First-principles data

With DFT-PBEsol, we obtain for Hf3In2Pt3Sb (Imm2, orthorhombic) a shear modulus of 47 GPa and a Young's modulus of 128 GPa.
Calculations on Bi4I4MgSr7 (Pc, monoclinic) with r²SCAN+rVV10 yield a bulk modulus of 25 GPa.
With DFT-r2SCAN, we obtain for CsNbTe2 (P63/mmc, hexagonal) a net moment of 0.0 μB per atom.
With r²SCAN+rVV10, we obtain for the (10-1) surface of Na2ZrSnTe4 (P2/c) an ionization potential of 4.4 eV.
Calculations on CaHf4O9 (I-4, tetragonal) with DFT-HSE06 yield a calculated least direct gap of 6.06 eV and a calculated band gap with spin-orbit coupling of 5.93 eV.
With DFT-HSE06, we obtain for La2ZnHfO6 (P21/c) a calculated band gap of 5.8 eV.
With r²SCAN+rVV10, we obtain for C4HfTi3 (Pm-3m, cubic) a net moment of 0.0 μB per atom.
With r²SCAN+rVV10, we obtain for AlB3O6 (P63/mmc, hexagonal) an energy of formation of -2.7 eV per atom.